| Crystal | Space group | Case | Functional | Result |
|---|---|---|---|---|
| monoclinic Ca3Mg3In8 | C2/m, no. 12 | neutral Mg-on-Ca antisite defect (17-fold site), 28-atom simulation cell | DFT (r2SCAN) | density of states within about 0.4 eV of the Fermi level 0.352 states/eV per atom |
| orthorhombic YMnB4 | Pbam, no. 55 | Ni on the Mn site, substituted fraction x = 1/8 | BEEF-vdW | density of states within about 0.4 eV of the Fermi level 0.329 states/eV per atom; spin polarisation near the Fermi level -6.14 %; net spin moment of the cell 7.651 μB; largest spin moment on one atom 1.718 μB |
| orthorhombic Ba3Mg4Au4 | Immm, no. 71 | - | optB88-vdW | density of states within about 0.4 eV of the Fermi level 0.525 states/eV per atom |
| cubic AuZnGe | F-43m, no. 216 | Al on the Zn site, substituted fraction x = 1/8 | DFT (PBEsol) | density of states within about 0.4 eV of the Fermi level 0.278 states/eV per atom |